Crystal  Symmetry  Functional  Result  expt.
FeNi8  I4/mmm  r2SCAN meta-GGA  calculated density 9.13 g/cc; energy relative to the most stable decomposition products -3 meV per atom; cohesive energy 4.71 eV/atom; electronic DOS g(EF) 0.64 per eV per atom  -
monoclinic SrHg3Ti4O12  C2/m, No. 12  r2SCAN meta-GGA  calculated density 6.45 g/cc; energy relative to the most stable decomposition products 71 meV per atom; cohesive energy 5.21 eV/atom  -
trigonal B3AsSe2  P3m1, No. 156  r2SCAN+rVV10  calculated density 4.78 g/cc; energy relative to the most stable decomposition products 67 meV per atom; cohesive energy 4.69 eV/atom  -
rhombohedral Ti5HgB8  R-3m, No. 166  r2SCAN meta-GGA  calculated density 6.25 g/cc; energy relative to the most stable decomposition products 4 meV per atom; cohesive energy 6.21 eV/atom; electronic DOS g(EF) 0.23 per eV per atom  -
hexagonal Hf3C2Te  P63/mmc, No. 194  r2SCAN+rVV10  calculated density 12.17 g/cc; energy relative to the most stable decomposition products 25 meV per atom; cohesive energy 7.34 eV/atom; electronic DOS g(EF) 0.15 per eV per atom  -
rhombohedral Pt3Te4  R3m, No. 160  r2SCAN+rVV10  calculated density 10.57 g/cc; energy relative to the most stable decomposition products 22 meV per atom; cohesive energy 4.44 eV/atom; electronic DOS g(EF) 0.33 per eV per atom  -
orthorhombic barium digermanate  Cmce, No. 64  r2SCAN meta-GGA  calculated density 6.13 g/cc; energy relative to the most stable decomposition products 29 meV per atom; cohesive energy 5.24 eV/atom  -
paraelectric lithium metatantalate  -  r2SCAN+rVV10  calculated density 7.44 g/cc; energy relative to the most stable decomposition products 18 meV per atom; cohesive energy 6.67 eV/atom  LiTaO3 (trigonal, R3c): density = 7.45 g/cm³ (single crystal, 298 K)
tetragonal Ti2Ge  I4/mmm, No. 139  r2SCAN meta-GGA  calculated density 5.72 g/cc; cohesive energy 5.06 eV/atom; electronic DOS g(EF) 0.68 per eV per atom  -
tetragonal Mg2Au  P4/nmm, No. 129  r2SCAN meta-GGA  calculated density 6.88 g/cc; energy relative to the most stable decomposition products 80 meV per atom; cohesive energy 2.71 eV/atom; electronic DOS g(EF) 0.36 per eV per atom  -
tetragonal OsBeSi  I4mm, No. 107  r2SCAN meta-GGA  calculated density 11.14 g/cc; cohesive energy 6.04 eV/atom  -
3R-copper(I) aluminate  -  r2SCAN meta-GGA  calculated density 5.14 g/cc; energy relative to the most stable decomposition products -27 meV per atom; cohesive energy 5.58 eV/atom  density = 5.104 g/cm³ (rhombohedral, X-ray)